Computed values

BHTi (R-3m, #166)
functional: r²SCAN
density: 4.23 g/cm^3
energy above the convex hull of competing phases: 13 meV/atom
cohesive energy of the solid: 5.22 eV per atom
density of states at the Fermi level: 0.17 per eV per atom

Br4ClCsSn2 (I4/mcm, #140)
functional: r2SCAN+rVV10
density: 4.62 g/cm^3
energy above the convex hull of competing phases: 1 meV/atom
cohesive energy of the solid: 3.12 eV per atom

LaNdThAl6 (P-6m2)
functional: r²SCAN
density: 5.14 g/cm^3
energy above the convex hull of competing phases: 25 meV/atom
density of states at the Fermi level: 0.43 per eV per atom

Pt2In3 (P63/mmc)
functional: r²SCAN
density: 11.37 g/cm^3
energy above the convex hull of competing phases: 66 meV/atom
cohesive energy of the solid: 4.26 eV per atom
density of states at the Fermi level: 0.48 per eV per atom

AlTe2 (C2/m, #12)
functional: optB88-vdW
density: 4.82 g/cm^3
density of states at the Fermi level: 0.06 per eV per atom

Cs2F6Te (P31c, #159)
functional: r2SCAN+rVV10
density: 4.57 g/cm^3
energy above the convex hull of competing phases: -15 meV/atom
cohesive energy of the solid: 3.75 eV per atom

AgAl5Se8 (F-43m, #216)
functional: r2SCAN+rVV10
density: 4.79 g/cm^3
energy above the convex hull of competing phases: 41 meV/atom
cohesive energy of the solid: 3.98 eV per atom

orthorhombic perovskite barium cerium oxide (Pnma, #62)
functional: r2SCAN+U
density: 6.30 g/cm^3
energy above the convex hull of competing phases: -37 meV/atom
observed: density = 6.355 g/cm³ (perovskite type, X-ray cell volume)

LaSBr (R-3m)
functional: r2SCAN+rVV10
density: 4.59 g/cm^3
cohesive energy of the solid: 5.33 eV per atom
observed: LaSBr (CeSI type, orthorhombic, Pbca): density = 4.72 g/cm³ (X-ray density)

AcS (P63/mmc, #194)
functional: r2SCAN+rVV10
density: 7.48 g/cm^3
energy above the convex hull of competing phases: 30 meV/atom
cohesive energy of the solid: 5.76 eV per atom
density of states at the Fermi level: 0.07 per eV per atom

Bi2La (Pnnm, #58), spin-unpolarized
functional: r²SCAN
density: 9.43 g/cm^3
cohesive energy of the solid: 3.69 eV per atom
density of states at the Fermi level: 0.437 per eV per atom

BiMn2O6 (P-31m)
functional: r2SCAN+U
density: 6.88 g/cm^3

Tb3TlC (Pm-3m)
functional: r²SCAN
density: 9.62 g/cm^3
energy above the convex hull of competing phases: -136 meV/atom
density of states at the Fermi level: 0.07 per eV per atom

titanium carbosilicide (P63/mmc, #194)
functional: r²SCAN
density: 4.51 g/cm^3
energy above the convex hull of competing phases: -9 meV/atom
cohesive energy of the solid: 6.59 eV per atom
density of states at the Fermi level: 0.36 per eV per atom
observed: density = 4.48 g/cm³ (hexagonal MAX phase, theoretical density)

MoSTi (P4/nmm, #129)
functional: r²SCAN
density: 5.91 g/cm^3
cohesive energy of the solid: 5.42 eV per atom
density of states at the Fermi level: 0.432 per eV per atom

BaCdPt (P4/nmm, #129)
functional: r²SCAN
density: 9.01 g/cm^3
cohesive energy of the solid: 3.59 eV per atom
density of states at the Fermi level: 0.22 per eV per atom